DFT-HSE06 predicts that a (001) slab of HfSbTi$_{2}$ (space group #63) (7.8 Å film) has a near-Fermi-level density of states (DOS, window half-width ≈ 0.2 eV) of 0.803 states/eV per atom.
DFT-PBEsol predicts that Al$_{3}$Ru$_{5}$Ti$_{2}$ (space group #10) has a near-Fermi-level density of states (DOS, window half-width ≈ 0.2 eV) of 0.633 states/eV per atom, a Hill shear modulus of 108.7 GPa, an E$_{Hill}$ of 280.9 GPa, a polycrystalline Poisson's ratio ν (Hill average) of 0.292, a longitudinal sound velocity v$_{l}$ (polycrystalline) of 6.661 km/s and a shear sound speed (polycrystalline) of 3.607 km/s.
DFT (LDA) predicts that a (100) slab of As$_{2}$CaCoRu (space group #119) (7.9 Å film) has a near-Fermi-level density of states (DOS, window half-width ≈ 0.2 eV) of 0.680 states/eV per atom.
optPBE-vdW gives a (10$\bar{1}$0)-oriented slab of AuCuPd$_{2}$Sn$_{4}$ (about 11 Å thick, with In for the outermost Sn) (remark: doubtful) a near-Fermi-level density of states (DOS, window half-width ≈ 0.2 eV) of 0.388 states/eV per atom.
DFT-r2SCAN predicts that a (100) film of Rh4Ni5 (about 8 Å thick ({110} on the underlying cubic axes)) has a near-Fermi-level density of states (DOS, window half-width ≈ 0.2 eV) of 1.062 states/eV per atom, a spin polarization P close to the Fermi level of -51.32 % and a max. atomic spin moment m$_{s}$ of 1.184 μ_B.
DFT-PBEsol predicts that the (0001) surface of V3Zn3Al (space group P63/m) (6.5 Å film) has a near-Fermi-level density of states (DOS, window half-width ≈ 0.2 eV) of 0.890 states/eV per atom.
DFT-HSE06 predicts that a (001) slab of SbSe$_{8}$V$_{4}$ (space group #216) (15.3 Å film) has a near-Fermi-level density of states (DOS, window half-width ≈ 0.2 eV) of 0.110 states/eV per atom, a spin polarization P close to the Fermi level of 19.67 % and a max. atomic spin moment m$_{s}$ of 2.179 μ_B.
DFT-r2SCAN predicts that a (100) slab of AgAuHf (space group #129) (10.3 Å film) (remark: doubtful) has a near-Fermi-level density of states (DOS, window half-width ≈ 0.2 eV) of 0.476 states/eV per atom.
DFT-HSE06 predicts that a (111) slab of NNi$_{6}$Pd$_{2}$ (space group #225) (16.9 Å film) has a near-Fermi-level density of states (DOS, window half-width ≈ 0.2 eV) of 0.749 states/eV per atom.
r²SCAN+rVV10 predicts that a (001) slab of CuNi$_{2}$ (space group #15) (4.0 Å film) has a near-Fermi-level density of states (DOS, window half-width ≈ 0.2 eV) of 0.894 states/eV per atom, a spin polarization P close to the Fermi level of -63.51 % and a max. atomic spin moment m$_{s}$ of 0.816 μ_B.
OFR2 gives CrCo2 (space group Cmcm) a near-Fermi-level density of states (DOS, window half-width ≈ 0.2 eV) of 1.129 states/eV per atom.
DFT-HSE06 predicts that a (10$\bar{1}$0) slab of As$_{2}$MnSc$_{6}$ (space group #189) (12.5 Å film) has a near-Fermi-level density of states (DOS, window half-width ≈ 0.2 eV) of 0.541 states/eV per atom.